Calculated properties

non-crystalline InGaZnO₄ formed by cooling at 3 kelvin per picosecond, O atom (bonded to 1 In and 3 Zn at 1.96 to 2.18 Å), defect-free, quenched sample 2 | r2SCAN with semicore states (remark: such values missed their lab check; a learned potential made the glass) | ¹⁷O quadrupole coupling constant (C_Q) -2.49 MHz
(3-aminopropyl)triethoxysilane adsorbed on amorphous SiO2 with 2.1 OSiMe3 and 2.1 OH per nm², coverage 0.69 per nm², intact | rev-vdW-DF2//r2SCAN+rVV10 (remark: not checked against measurements; distant slab atoms move, so it may depend on the cell's size; one small patch, and a learned potential made the glass; the surface is metastable, as it has a lower form) | adsorption energy, defined as E(adsorbate/surface) − E(surface) − E(free adsorbate) -1.16 eV
MeNH2 adsorbed on bare Si(100), with buckled dimers (p(2×2)), coverage 0.85 per nm², intact | r2SCAN+rVV10 | net atoms-in-molecules (Bader) charge on the adsorbate -0.01 e | adsorbate-induced shift of the vacuum level -0.93 eV
hydroxylated monoclinic HfO2(-111), with 2.3 terminal OH and 2.3 bridging OH per nm², O atom (bonded to C and Si, and to Hf of the surface; one of 2 alike) of intact adsorbed Si(nPr)(OMe)3, coverage 0.76 per nm² | HSE06 ΔSCF on r2SCAN+rVV10 geometries (remark: its lab check passed, but had no case like this) | oxygen 1s ionisation energy referred to the adsorbate-free surface's vacuum level after calibration against a single measured line 536.99 eV | O 1s CLS relative to the substrate component 1.80 eV
Ru (P6₃/mmc, hexagonal), free-standing 1.71 nm thick (0001) film, 8 atomic layers, with 7.9 N atoms/nm² adsorbed in an ordered layer on the top face | PBEsol on rescaled r2SCAN geometries (remark: this method missed its lab check on elements' work functions) | average work function of the top and bottom surfaces 5.51 eV
a-InGaZnO (In:Ga:Zn = 5:1:3), O atom (bonded to 2 In and 2 Zn; 3.45 Å from the defect) at an O vacancy holding one H (charge -1; as H on metal; the missing O was bonded to 1 Ga and 2 Zn; nearest metals In at 1.6 Å, In at 1.8 Å, Zn at 1.9 Å, Zn at 3.5 Å and In at 3.6 Å) | LAK on r2SCAN geometries (remark: such values missed their lab check; a learned potential made the glass; it may ionize in a larger cell; metals trap two of the electrons, and in HSE06 such forms are almost never as stable as charge +1) | ¹⁷O quadrupole coupling constant (C_Q) -2.42 MHz
a-InGaZnO (In:Ga:Zn = 3:1:1), O atom (bonded to 4 In; 3.75 Å from the defect) at an O vacancy (charge 0; the missing O was bonded to 2 In and 1 Zn; nearest metals In at 2.0 Å, Zn at 2.1 Å, In at 2.6 Å, In at 2.7 Å and Ga at 3.4 Å) | r2SCAN (remark: such values missed their lab check; a learned potential made the glass; it may ionize in a larger cell) | ¹⁷O quadrupole coupling constant (C_Q) -2.67 MHz | EFG asymmetry parameter η 0.89
α-Al₂O₃ (R3̄c, rhombohedral), P replacing Al (P(Al)), net spin 0 μB at charge 0 and 1 μB at charge -1 | HSE06 (remark: other motions may carry the capture; from an extrapolated curve; such barriers missed their lab check, and real ones can be far lower) | Marcus barrier for valence-band hole capture by the -1 charge state 0.73 eV